Simulation summary

Within r2SCAN+rVV10, GeH4 on the (101) surface of α-cristobalite SiO2 carrying 4.9 Si–CH3 groups per nm² (non-dissociative adsorption, θ = 0.61 nm⁻²) is found to have a shortest nonbonded distance from adsorbate Ge to surface H of 3.02 Å and a largest change in Ge-H bond length on adsorption of 0.004 Å.